Formula & Space group & System & Theory & out-of-plane strain normal to (0001) [%] \\
\hline
delafossite CuRhO$_2$ & - & under biaxial strain of +1.6% in the (0001) plane & r2SCAN & -1.163 \\
NaN3 & R-3m & +1.6% biaxial strain in the (0001) plane & r2SCAN & -0.681 \\
NiAs-type SnCu & P63/mmc & +2.4% biaxial strain in the (0001) plane & PBEsol & -1.188 \\
ScInN2 & R3m & +0.8% biaxial strain in the (0001) plane & PBEsol & -0.633 \\
hexagonal Na3Sb & P63/mmc & -1% biaxial strain in the (0001) plane & r2SCAN & 0.099 \\
Al$_2$BP$_3$ & P3m1 & under biaxial strain of -0.8% in the (0001) plane & PBEsol & 0.368 \\
GeSi$_3$ & P3m1 & under biaxial strain of -3% in the (0001) plane & r2SCAN & 0.975 \\
CaMg$_2$N$_2$ (calcium magnesium nitride) & P$\bar{3}$m1 & under biaxial strain of -1.6% in the (0001) plane & PBEsol & 1.067 \\